BiOS2Sc (space group P4/nmm) by vdW-DF-cx -> compression modulus 80 GPa
Co2Ni2CuAl5 (space group P2/m) by EAM (force field) -> compression modulus 99 GPa
MgLu2B6 (magnesium lutetium boride) (space group P6_3/mmc) by MACE-MPA-0 (machine-learned potential) -> compression modulus 180 GPa
TiSe2 (space group Pa-3) by r2SCAN+D3(BJ) -> compression modulus 96 GPa